DFT results

Calculations on a C atom (in C6H14N; bonded to H, N and 2 C; one of 2 alike) of the adsorbed product of the step SiH3* → SiH2* + H* (earlier: SiH3(NiPr2) dissociates at its bond to NiPr2) on clean wurtzite ZnO(10-10) (areal coverage of 0.75 per square nanometer) with r2SCAN on r2SCAN+rVV10 geometries (remark: the product may have lower forms) yield a ground-state q_Bader(C) of 0.35 e, a QTAIM charge of C in the presence of the core hole, including the hole's charge of -0.74 e, a ΔN_Bader of the adsorbate (core-hole state minus ground state, overestimates charge transfer) of 0.21 and an initial-state ΔBE(C 1s) range across like atoms (max − min) of 0.19 eV. Calculations on O in-diffusion at Al-terminated NiAl(100) (initial state: most stable surface site, final state: most stable subsurface site down to 2.15 Å, moving atom: the most weakly adsorbed of 7 O per cell (10.6 nm⁻²), others remain adsorbed) with rev-vdW-DF2 (remark: not checked against measurements; the layer reconstructs the surface, and other reconstructions may be lower; metastable, as a structure with a displaced host atom lies lower; a whole plane shifted sideways, so it may depend on the slab's size; the saddle leads to a state with a displaced host atom) yield an effective barrier for the overall process, ZPE not included of 1.49 eV. With r2SCAN+rVV10, we obtain for the reaction O-H* + SnI4 → O-SnI3* + HI (first ligand exchange) on hydroxylated m-HfO2(-111) surface with 2.3 nm⁻² terminal and 2.3 nm⁻² bridging OH (lateral cell size 1.31 nm²) a Δμ⊥ per cell after the step vs. the surface before it (positive outward, any gas product removed) of -0.34 e Å. Calculations on interstitial sodium (Na_{i}) in α-niobium dioxide with DD-RSH-CAM (remark: a lower state may be missing; this method missed its lab check) yield an upper limit of the stable charge-state range of 1 e and a minimum stable charge q_min of 0.00 e. Calculations on an ordered monolayer of the carboxylic acid C3H6O2 (R-COOH → RCOO* + ½ H2, R = ethyl) on (110) face of bare tantalum (3.72 molecules/nm², 2 per cell) with r2SCAN+rVV10 on rev-vdW-DF2 geometries (remark: not checked against measurements; a carboxylate has bent over, and binds through its carbon too) yield an average reaction energy per adsorbate (uncoated surface and gas as reference, negative = favourable) of -3.97 eV. Calculations on an O atom (bonded to 1 In and 2 Ga; 2.52 Å from the defect) at an O vacancy holding two H (charge +2; as one H on metal and a hydroxyl; the missing O was bonded to 1 In and 2 Ga; nearest metals Ga at 2.0 Å, Ga at 2.1 Å, In at 2.4 Å, In at 3.0 Å and Ga at 3.7 Å) in amorphous In-Ga oxide (In:Ga = 2:1) with LAK on r2SCAN geometries (remark: such values missed their lab check; a learned potential made the glass) yield a ¹⁷O quadrupolar coupling constant C_Q of 4.70 MHz. With RPBE on rescaled PBEsol geometries, we obtain for atomic C_ads on the (100) face of titanium nitride (TiN) (space group #225) (stepped (501) surface, unreconstructed, step direction [010], 10.5 Å terrace width, C midway across the terrace with 8.4 Å of step per C, bonded to 1 N and 1 Ti on the terrace) (remark: not checked against measurements; a single point with large forces left, so relaxing it would change the energy; the surface rearranges with the guest at the step, so a lower structure may exist) a ΔE vs. lowest-energy terrace site of 0.00 eV. With DFT (r2SCAN), we obtain for substitutional La at the Si site near the interface between SiO2 and the polar faces of 4H-SiC (0.9 Å into the 4H-SiC from interface 2, the C face, (000-1), of 4H-SiC against SiO2, at a site bonded to 4 C, Fermi level at the VBM of 4H-SiC, against double hcp La and Si) (remark: one site in one model; includes a wider rearrangement of the stack; not checked against measurements) a defect formation energy in charge state +1 of 4.01 eV, a defect formation energy in charge state 0 of 4.57 eV and a defect formation energy in charge state -1 of 6.13 eV. Calculations on the reaction Co(CO)4* → Co(CO)3* + CO* on Si-terminated CoSi2(111) precovered with 5.4 CH3 per nm² (lateral cell area: 1.12 nm²) with r2SCAN+rVV10//rev-vdW-DF2 (remark: the same calculation in rev-vdW-DF2 missed its lab check on clean surfaces' barriers; the surface itself rearranges; only an estimate, as no saddle converged) yield an energy barrier for the surface reaction from the adsorbed initial state of 0.34 eV. With harmonic transition-state theory on optB88-vdW//rev-vdW-DF2, we obtain for the surface reaction SiI2CH3(ads) → SiICH3(ads) + I(ads) on C49-TiSi2(021) with Si termination (lattice parameters a < c < b) (remark: the same calculation in rev-vdW-DF2 missed its lab check on barriers; the surface itself rearranges) a lg(k_fwd/s⁻¹) at 200 °C of 10.1, a lg(k_fwd/s⁻¹) at 300 °C of 10.6, a lg(k_fwd/s⁻¹) at 400 °C of 10.9 and a log10 of the reverse rate constant in s⁻¹ at 300 °C, per site at unit coverages of 4.6. With PBEsol on HSE06 geometries, we obtain for a substitutional gold impurity neighboring interstitial manganese (Au_{Si}–Mn_{i}) in silicon (Si) (charge 0, spin 2, about Cs symmetry, nucleus: Si with 4 Si at 2.32 to 2.36 Å, 4.83 Å from the atom with the most spin) (remark: sensitive to the k-mesh; the isotropic part lacks core polarization) a Fermi-contact hyperfine coupling a for silicon-29 of -14.1 MHz and an axial component b of the ²⁹Si hyperfine tensor (A∥ = a + 2b) of -1.70 MHz. Calculations on an O atom (neighbours Zn at 2.02 Å (which has 4 O), Zn at 2.04 Å (5 O), Zn at 2.05 Å (4 O), In at 2.20 Å (6 O), Zn at 2.28 Å (5 O)) in amorphous In-Zn-O with In:Zn = 1:5 (non-defective cell, melt-quench realization 5, spectrum broadened by 1 eV, photon energies calibrated using the experimental ZnO peak) with r2SCAN with half a core hole (remark: such values missed their lab check; a learned potential made the glass) yield a leading-edge position of the O K-edge XAS at σ_abs = 0.25 Mb of 532.10 eV, an intensity-weighted mean energy of the O K-edge absorption (528–548 eV) of 538.75 eV, a location of the 1st of 2 maxima in the O K-edge absorption cross-section of 533.7 eV and an O K-edge absorption peak energy (2nd of 2 peaks) of 538.4 eV. Calculations on the reaction WF6 → WF5* + F* (dissociative adsorption) on monolayer MoS2, with one top S in 16 missing (1.40 nm² cell) with HSE06-D3(BJ)//r2SCAN+rVV10 (remark: r2SCAN+rVV10 missed its lab check on barriers; the saddle covers only part of the step) yield an Ea from the adsorbed state of 0.81 eV, an ETS relative to separated reactants of 0.30 eV, an activation energy of the reverse reaction of 0.49 eV and an energetic span of the reaction path (largest rise from any state to a later one) of 0.81 eV. Calculations on a Ga atom (bonded to 4 O at 1.85 to 1.86 Å) in amorphous In-Ga-Zn oxide (In:Ga:Zn = 1:4:1) (defect-free, quenched sample 8) with DFT (r2SCAN) (remark: such values missed their lab check; a learned potential made the glass) yield a ⁷¹Ga quadrupole coupling C_Q (eQV_zz/h) of -11.8 MHz and a η (EFG) of 0.34. With optB88-vdW//rev-vdW-DF2, we obtain for the surface reaction SiH4_ad → SiH3_ad + H_ad on Si-terminated MoSi2(112) (tetragonal phase) in the presence of 6.5 coadsorbed Br per nm² (lateral cell area: 1.24 nm²) (remark: the same calculation in rev-vdW-DF2 missed its lab check on clean surfaces' barriers; the surface itself rearranges; the layer has a lower arrangement that the search missed; the layer rearranges into a higher form than its reference, and a lower one may exist) an energy barrier for the surface reaction from the adsorbed initial state of 0.69 eV. Calculations on the gas-phase insertion WOCl4 + SiHCl → WO(SiHCl2)Cl3 with ωB97X-D3(BJ) yield a reacting W-Cl bond length in reactant 1 of 2.28 angstrom, a Mayer bond order (MBO) of the reactive W–Cl bond in the first reactant of 1.10 and a Hirshfeld charge of W in the first reactant of 0.69 e. Calculations on a surface Ga atom (bonded to 4 O, and to F of the adsorbate; 1.1 Å below the adsorbate-free surface's top heavy atom) beside the adsorbed product of the step O-H* + O-MoF5* → (O)2MoF4* + HF (earlier: MoF6 binds at O-H and loses F as HF) on amorphous InGaZnO4 bearing 6.9 OH groups per square nanometer (areal coverage of 0.86 per square nanometer) with HSE06 ΔSCF on r2SCAN+rVV10 geometries (remark: its lab check passed, but had no case like this; one small patch, and a learned potential made the glass; the surface is metastable, as it has a lower form; the product may have lower forms) yield an EB(Ga 2p3/2) − EB(substrate Ga 2p3/2) of 0.89 eV. Calculations on manganese substituting for aluminum at the coincidence interface between Al-terminated θ-CuAl2(001) and TiN(001) (1 solute per 0.72 nm², 1:4 surface unit cell match, twist angle 0°, TiN strain 0.3% and 0.3%) with RPBE (remark: not checked against measurements; an idealized interface, with no sites tried inside the TiN) yield a min E_seg vs. substitutional solute in bulk CuAl2 (E_seg < 0: segregation favored) of -0.24 eV. With B3LYP-D4/C-PCM with no outer waters, we obtain for [V(C2H5O7P2)(OH)(H2O)3]− in water (octahedral, triplet, ligand bound by 2 phosphoryl O, protonated at alcohol O and phosphoryl O; ligand, in any protonation state: 1-hydroxyethane-1,1-diphosphonate) a minimum V–O(phosphoryl) bond distance of 1.943 angstrom, a longest bond length from V to the ligand's phosphoryl O of 2.073 angstrom, a V–OOH distance of 1.860 angstrom, a length of the shortest V–OH₂ bond of 2.106 angstrom and a maximum V–O(water) bond length of 2.146 angstrom. With harmonic transition-state theory on optB88-vdW//rev-vdW-DF2, we obtain for the reaction Ir(cyclo[CCH2CH2CHCHCH2CH2CH])(EtCp)* → Ir(EtCp)* + cyclo[CCH2CH2CHCHCH2CH2CH]* on Ir(211) (remark: the same calculation in rev-vdW-DF2 missed its lab check on barriers; an adsorbate's ring lies on the surface, and has nearly left its metal; the saddle has no imaginary mode on a rigid slab) a lg(k_fwd/s⁻¹) at 200 °C of 10.3, a lg(k_fwd/s⁻¹) at 300 °C of 10.8, a lg(k_fwd/s⁻¹) at 400 °C of 11.1 and a log10 of the reverse rate constant in s⁻¹ at 300 °C, per site at unit coverages of 6.1. Calculations on an iridium substitutional on silicon (IrSi) in zinc-blende Ge0.5Si0.5 (ordered approximant, net defect charge +1 e, 1×10²⁶ defects/m³, e-ph scattering omitted) with PBEsol (partly with r2SCAN force constants) + T-matrix and Boltzmann transport (remark: the same calculation in r2SCAN missed its lab check on dopants that give free carriers; from a small supercell, whose images affect the defect strongly; the real, disordered material conducts heat much less well) yield a lattice thermal conductivity κL at 300 K in the mass-only approximation for defect scattering of 40.0 W/(m·K) and a phonon thermal conductivity at 300 K with defect-induced force-constant changes but no mass difference of 71.8 W/(m·K). With DFT (r2SCAN), we obtain for an aluminum substitutional on lanthanum neighboring a germanium substitutional on lanthanum (AlLa–GeLa) in A-lanthana (charge state -1) a La Bader charge averaged over 2 atoms located 5.9 Å from the center of the defect of 2.08 e and a Bader atomic charge at a single La site (distance to defect centre: 6.9 Å) of 2.09 e. Calculations on GaN(10-10) terminated with one F per top Ga and one H per top N, after adsorption of 1.0 HF per nm² (A = 0.99 nm² per surface cell) with r2SCAN+rVV10 (remark: from a provisional projection) yield a mean F-H ICOHP for added F bonded to 1 H of -9.23 eV and a mean fluorine–hydrogen bond order (ICOBI) for added fluorine bound to 1 H of 0.65. Calculations on an isolated Na adatom on a 1T-SnS2 monolayer with transition-state theory on r2SCAN+rVV10 (remark: this method missed its lab check on barriers; may depend on the cell and k-mesh) yield a single-path hopping rate in the most favourable direction at 25 °C of 2.6e+10 s⁻¹ and a single-path hopping rate in the most favourable direction at 100 °C of 6.5e+10 s⁻¹.